DFT results

Task: estimate the HSE06 result for a nearest-neighbor In_{Si}–Ga_{Si} pair in diamond cubic silicon (charge -1, spin 1/2, about C3v symmetry, nucleus: Si with 4 Si at 2.35 to 2.36 Å, 7.94 Å from the atom with the most spin, mean of 3 alike) (remark: the isotropic part lacks core polarization).
Answer: smallest-magnitude principal value of the ²⁹Si hyperfine tensor -6.87 MHz, ²⁹Si A-tensor principal component of second-largest magnitude -7.15 MHz and largest-magnitude principal value of the ²⁹Si hyperfine tensor -11.5 MHz